Task: estimate the r2SCAN+rVV10 result for the reaction O-H* + Hf(NMe2)4 → O-Hf(NMe2)3* + HNMe2 (Hf(NMe2)4 = tetrakis(dimethylamido)hafnium) at a full inhibitor layer of bis(dimethylamino)dimethylsilane (bound by SiMe2(NMe2)2 + H* → SiC4H12N* + C2H7N; 1.7 per nm²) on amorphous HfO2 with 6.7 OH/nm² (1.19 nm² periodic slab model) (remark: not checked against measurements; includes a rearrangement of the surface; one patch of a glass that a learned potential made; the top may be a constrained point on the way into the layer).
Answer: apparent barrier (transition state vs. separated reactants) 0.06 eV and E_TS(inhibited) − E_TS(uninhibited), each at its best site 2.12 eV

Task: estimate the r2SCAN+rVV10 result for the reaction Mo(PhEt)2 → Mo(PhEt)* + PhEt* (Mo(PhEt)2 = bis(ethylbenzene)molybdenum) at a full inhibitor layer of butylphosphonic acid (bound by BuPO3H2 → PC4H10O3* + ½ H2; 5.9 per nm²) on bare molybdenum(110) (1.54 nm² periodic slab model) (remark: not checked against measurements; a structure isn't fully relaxed; a surface atom is drawn up, over an unknown barrier; from a constrained structure, not a true saddle; its electronic state is in doubt).
Answer: apparent barrier (transition state vs. separated reactants) 8.50 eV, surface reaction barrier starting from the adsorbed state 9.02 eV and E_TS(inhibited) − E_TS(uninhibited), each at its best site 11.76 eV

Task: estimate the r2SCAN+rVV10 result for the reaction Mo(PhEt)2 → C16H19Mo* + H* (by C-H scission; Mo(PhEt)2 = bis(ethylbenzene)molybdenum) at a full inhibitor layer of acetic acid (bound by AcOH → C2H3O2* + ½ H2; 7.4 per nm²) on bare tungsten(110) (1.48 nm² periodic slab model) (remark: not checked against measurements; a structure isn't fully relaxed; from a constrained structure, not a true saddle; the inhibitors move aside, over an unknown barrier).
Answer: apparent barrier (transition state vs. separated reactants) 4.38 eV, surface reaction barrier starting from the adsorbed state 5.15 eV and E_TS(inhibited) − E_TS(uninhibited), each at its best site 8.29 eV

Task: estimate the RPBE//r2SCAN+rVV10 result for the reaction O-Ru(EtCp)* + O3 → O-Ru(EtCpO3)* (oxidant's insertion; following O-H* + Ru(EtCp)(dmpd) → O-Ru(EtCp)* + Hdmpd; the grafted Ru is bonded to one O and one OH of the surface; dmpd = 2,4-dimethylpentadienyl) on α-cristobalite SiO2(101) with 4.9 single silanols per nm² (1.63 nm² cell) (remark: not checked against measurements; a spin crossing wasn't calculated; its electronic state is in doubt; one determinant describes ozone poorly).
Answer: apparent activation energy (TS relative to the separated reactants) 0.40 eV and reverse activation energy 0.54 eV

Task: estimate the optB88-vdW//r2SCAN+rVV10 result for the reaction HfCp(NMe2)3 → Hf(C5H5)(NMe2)2* + NMe2* (HfCp(NMe2)3 = (cyclopentadienyl)tris(dimethylamido)hafnium) at a full inhibitor layer of 1-hexyne (bound by BuCCH → C6H9* + ½ H2; 6.3 per nm²) on bare ruthenium(0001) (1.57 nm² periodic slab model) (remark: not checked against measurements; a surface atom is drawn up, over an unknown barrier; from a constrained structure, not a true saddle).
Answer: apparent barrier (transition state vs. separated reactants) 8.59 eV, surface reaction barrier starting from the adsorbed state 9.39 eV and E_TS(inhibited) − E_TS(uninhibited), each at its best site 10.29 eV

Task: estimate the HSE06-D3(BJ)//r2SCAN+rVV10 result for the reaction N-H* + MoO2Cl2 → N-MoO2Cl* + HCl at a full inhibitor layer of benzoic acid (bound by PhCOOH + NH2* → C7H5O2* + NH3; 4.3 per nm²) on a-Si3N4 with an areal density of 4.3 per nm² for NH2 and 4.3 per nm² for NH (1.16 nm² periodic slab model) (remark: not checked against measurements; an unconfirmed saddle; its edge-sharing tetrahedra may be unusually reactive; one patch of a glass that a learned potential made; the slab has a lower form).
Answer: apparent barrier (transition state vs. separated reactants) 1.87 eV and surface reaction barrier starting from the adsorbed state 2.38 eV

Task: estimate the HSE06-D3(BJ)//r2SCAN+rVV10 result for the reaction O-[C4H12NSi]* + WCl5 → O-WCl4* + [C4H12NSi]Cl at a full inhibitor layer of bis(dimethylamino)dimethylsilane (bound by SiMe2(NMe2)2 + H* → SiC4H12N* + C2H7N; 1.8 per nm²) on amorphous Al2O3 with 7.2 OH per nm² (1.11 nm² cell) (remark: not checked against measurements; from a constrained structure, not a true saddle; one patch of a glass that a learned potential made; the slab has a lower form; the true top may be higher).
Answer: apparent barrier (transition state vs. separated reactants) -0.73 eV and surface reaction barrier starting from the adsorbed state 0.36 eV

Task: estimate the PBE0-D3(BJ) on r2SCAN+rVV10 geometries result for the reaction Si-N + NH3 → Si-NH2 + H-N of one molecule with one Si-N bond in glassy Si4O5N2 (one representative bond, length 1.76 Å, reacting Si center with 3 O and 1 N neighbors, departing N with 3 Si at 111° and 119° relative to the bond) (remark: barely checked against measurements; a learned potential made the glass; probably about 0.2 eV too low, to judge by coupled cluster on molecules; a higher saddle may lie on the way).
Answer: TS energy (relative to the isolated molecule and bare glass) 2.49 eV and barrier height from the molecule's lowest-energy configuration adjacent to the bond 2.53 eV